Computed values

gas-phase dissociative ionization e⁻ + MeOCH2CH2OMe → CH2OMe⁺ + CH2OMe + 2 e⁻, parent molecule: 1,2-dimethoxyethane by ωB97M-V//ωB97X-D3(BJ) → thermochemical threshold at 0 K 10.39 eV
amorphous SiO2 with 4.1 OH per nm², surface O atom (bonded to Si, and to Hf of the adsorbate; 0.5 Å below the adsorbate-free surface's top heavy atom) beside the adsorbed product of the step (O)2HfCl2* + H2O → (O)2HfCl(OH)* + HCl (earlier: HfCl4 binds at O-H and loses Cl as HCl, then the grafted group loses Cl as HCl to another O-H), coverage 0.69 per nm² by HSE06 ΔSCF on r2SCAN+rVV10 geometries (remark: its lab check passed, but had no case like this; one small patch, and a learned potential made the glass; the surface is metastable, as it has a lower form; the product may have lower forms) → O 1s binding energy (referenced to the vacuum level of the adsorbate-free surface, calibrated to one measured line) 537.03 eV, ΔBE(O 1s) vs. the substrate peak -1.14 eV